Bi₂CrInO₆ (R3); HSE06; calculated VBM–CBM gap: 3.11 eV
Sn₃Ge₃Se₂Te₄ (Cm), pressurized to 3 GPa; HSE06; calculated VBM–CBM gap: 0.40 eV
Cu₂SnCl₆ (R3), (0001)-plane biaxial strain: +3%, cell clamped out of plane; PBEsol+D3(BJ); calculated VBM–CBM gap: 0.67 eV
MgZn₂Se₃ (P31m); GW (G0W0@r2SCAN); calculated VBM–CBM gap: 3.05 eV
Ca₂La₄Sn₂CN (I4/mmm); HISS; calculated VBM–CBM gap: 0.00 eV
MnRh₂Al₃ (P4/mmm), (110) biaxial strain, ε = +3%; HSE06; calculated VBM–CBM gap: 0.00 eV
Sr₄Pt (P2/m), with the lattice vectors of Ba₄Pt; HSE06; calculated VBM–CBM gap: 0.00 eV
NaCaLaBr₆ (P3), (112̄0) biaxial strain, ε = -2.25%; WC; calculated VBM–CBM gap: 3.12 eV
HfVCS (P6̄m2), with the lattice vectors of HfNbCS; HSE06; calculated VBM–CBM gap: 0.00 eV
HfZrTiS₆ (P312); r2SCAN+D3(BJ); calculated VBM–CBM gap: 0.80 eV
Fe2Si (P-3m1); PBEsol; calculated VBM–CBM gap: 0.00 eV
TiIrPtNi (Pmmm); PBEsol; calculated VBM–CBM gap: 0.00 eV